First-principles data

[vdW-DF3-opt1] Cd5HgS5Se (P3m1) (remark: doubtful: it includes the strain energy of another functional's geometry): E_f = -0.6 eV per atom
[rev-vdW-DF2] K6O2S (P-31m): lowest zone-center optical phonon frequency (negative if imaginary) = 31.95 1/cm
[DD-RSH-CAM] Sr2Ag2AsPO8 (Amm2), +2% [010] uniaxial strain, lateral dimensions fixed: computed E_g (direct) = 6.242 eV
[HISS] ScZr2MgN (P4/mmm), under biaxial strain of +2.4% in the (001) plane, other dimensions fixed: lowest zone-center optical phonon frequency (negative if imaginary) = 182.6 1/cm
[r²SCAN] Mg3ZnSe4 (R-3m), at 10 gigapascals: (V − V_0)/V_0 = -10.65 %
[PET-OMAD-S (machine-learned potential)] CaH2 (P42/mnm): E_f = -0.5 eV per atom [observed: CaH2 (Pnma): formation enthalpy = -186.2 kJ/mol (298 K)]
[HSE] tetragonal AgInSe2, ε_biax = +0.5% in the (110) plane: strain along the (110) plane normal = -0.487 %
[r²SCAN] K3VO4 (I-42m): lowest zone-center optical phonon frequency (negative if imaginary) = 57.40 1/cm, average ε_∞ = 2.480, long-wavelength index of refraction (isotropic average) = 1.575, signed birefringence (n_ε − n_ω) = 0.000
[AM05] HfPd2Ag (P4/mmm): N(E) within ~0.2 eV of E_F = 0.726 states/eV per atom, mean carrier speed at the Fermi energy = 4.006 10⁵ m/s
[HISS+SOC] HgCd4S2Se3 (R3m): computed E_g (direct) = 1.397 eV
[DFT-LDA] InZrAg (P63/mmc): E_f = -0.3 eV per atom
[mBEEF] Pb7Si (R3m): computed energy band gap = 0.0 eV